Calculated properties

[ωB97X-D3(BJ)] NbCl5 + HCOOH → Nb(HCOO)Cl4 + HCl (gas-phase protonolysis): 298 K reaction entropy at 1 bar = -23.0 J/(mol K), change in zero-point energy on reaction = -10.6 kJ mol⁻¹
[ωB97X-D3(BJ) (ωB97X-V for some structures)] gas-phase reaction Ru(C2H5)Cp(CO)2 + Si(NH2)4 → Ru(NHSi(NH2)3)(C2H5)(CO)2 + CpH, second reactant: a molecular model of an amino group; surface modeled: silicon nitride (remark: the new group bends back onto the metal, which a surface may not allow): 298 K reaction entropy at 1 bar = 9.9 J/(mol K), change in zero-point energy on reaction = -3.6 kJ mol⁻¹